Zr6In4AlGa (I4/mmm) was studied in r²SCAN, where its mean atomic volume equals 20.9 Å³/atom.